First-principles data

## C$_{6}$H$_{5}$N$_{3}$OSe in P2$_{1}$, no. 4, at 6 GPa
rVV10 results
harmonic mean of the directional hole effective masses: 3.789 m₀

## Pt$_{2}$Al in Pnma, no. 62
r2SCAN-L results
average DOS within approximately ±0.4 eV of the Fermi level: 0.361 states/eV per atom

## KUCuTe$_{3}$ in Cmcm, no. 63
MACE-MPA-0 (machine-learned potential) results
lowest zone-center optical phonon frequency (negative if imaginary): 24.93 1/cm

## VMo$_{3}$Se$_{7}$Te in P3m1, no. 156
HSE06+D3(BJ) results
remark: doubtful: it includes the strain energy of another functional's geometry
enthalpy of formation: -0.7 eV/atom